DFT results

Formula	Symmetry	lab value	Functional	ΔH_f [eV/atom]
RaSr3	Fm-3m	-	r²SCAN	0.0
cubic Li2CaSi	Fm-3m, #225	-	r²SCAN	-0.4
monoclinic Na2ZrS3	C2/m, #12	-	r²SCAN+rVV10	-1.7
Ca2SbN3	C2/m	-	r²SCAN	-0.7
Na5InO4	Pmmn	-	r²SCAN	-1.6
trigonal MgTiTeO6	P312, #149	-	r²SCAN	-2.3
rhombohedral PbBi2Po2Te2	R-3m, #166	-	optB86b-vdW	-0.2
vacancy-ordered double perovskite rubidium hafnium chloride	Fm-3m, #225	-	r²SCAN+rVV10	-2.4
monoclinic Ga3Te4Cl	P21/m, #11	-	r²SCAN+rVV10	-0.5
orthorhombic ScZrP	Pnma, #62	-	r²SCAN	-1.2
orthorhombic sodium orthoborate	Cmc21, #36	-	r²SCAN	-2.1
orthorhombic LiNO2	Imm2, #44	LiNO2 (phase not stated): formation enthalpy -372.4 kJ/mol (298 K)	r²SCAN+D4	-1.0
RbSrSb	Pnma	-	HSE06+D3	-0.9
monoclinic Cs2AgPS4	C2, #5	-	r²SCAN+rVV10	-0.9
rhombohedral RbCaI3	R3c, #161	-	r²SCAN+rVV10	-1.8
hexagonal Mg3AuGa2Al3	P-62m, #189	-	r²SCAN	-0.3